First-principles data

formula  symmetry  system  method  remark  result
W₈Ta₂Zr  C2/m  -  r2SCAN+SOC  -  electronic density of states near the Fermi level (within about 0.4 eV) 0.497 states/eV per atom
Co₈Fe  I4/mmm  -1% uniaxial strain parallel to [100]  PBEsol  -  c-axis lattice parameter 3.488 angstrom; calculated density 9.317 g/cm3; ⟨d_NN⟩ 2.419 angstrom; shortest bond length from Co to its first coordination sphere 2.403 angstrom; longest Co bond length in the first coordination shell 2.496 angstrom; average transverse strain 0.295 %
CoZrGe  Pnma  biaxial ε_∥ = +1%, (001) plane  WC  -  calculated band-gap energy 0.0 eV
Ta₂La₃N₅O₂  I4/mmm  -  SCAN  doubtful: it includes the strain energy of another functional's geometry  E_form -2.2 eV atom⁻¹
C₄H₁₀Cl₂N₁₀Zn  C2/c  under 16 GPa  HSE06  -  calculated band-gap energy 5.5 eV
C₉H₅N  P1̄  under 2 GPa  PBEsol+D3  doubtful  electron band mass 2.81 m_e
NbWGaC  Pm  -  PET-MAD-S 1.6 (machine-learned potential)  -  bulk modulus 196 GPa
Ga₄AlNP₄  R3m  biaxial ε_∥ = -3%, (0001) plane  HSE06  -  unit-cell parameter a 3.609 angstrom; c-axis lattice parameter 46.49 angstrom; calculated density 4.215 g/cm3; ⟨d_NN⟩ 2.200 angstrom; shortest bond length from P to its first coordination sphere 2.274 angstrom; longest P bond length in the first coordination shell 2.352 angstrom
Pd₉Mn₂Zr  P4/mmm  -  r2SCAN  -  electronic density of states near the Fermi level (within about 0.4 eV) 0.628 states/eV per atom; spin polarization near E_F -9.29 %; highest spin magnetic moment among all atomic sites 4.204 μB
SiGe7  P-4m2  -  rSCAN  -  volume per atom 22 Å³/atom
CeLi2Zn3  P6/mmm  -  LDA  doubtful: it includes the strain energy of another functional's geometry  E_form -0.1 eV atom⁻¹
Sn₄CdSe₅  I4/m  biaxial ε_∥ = +1.5%, (001) plane  PBEsol  -  lattice strain Δd/d_0 of the (001) planes -0.368 %
TiNb₄C₄  I4/m  -  PBEsol  -  calculated band-gap energy 0.0 eV
CuAuLu₂  Pmc2₁  -  TM  doubtful: it includes the strain energy of another functional's geometry  E_form -0.5 eV atom⁻¹
L10 MnPt  -  -  LDA  doubtful: the run may have ended in a false, metastable or unconverged electronic or spin state  electronic density of states near the Fermi level (within about 0.4 eV) 0.691 states/eV per atom
Cr3Pt4  I4/mmm  -  r2SCAN  -  electronic density of states near the Fermi level (within about 0.2 eV) 1.038 states/eV per atom